DFT results

According to DD-PBE0 on HSE06 geometries, O on N's site next to a vacancy of N in wurtzite GaN in P63mc (charge +1, spin 1/2, about Cs symmetry, nucleus: Ga with 3 N at 1.94 to 1.97 Å, 3.12 Å from the atom with the most spin, mean of 2 alike) has a ⁶⁹Ga nuclear quadrupole coupling eQV_zz/h of 35.5 MHz and an integrated spin magnetization in the atom's Voronoi volume of 0.145 electrons.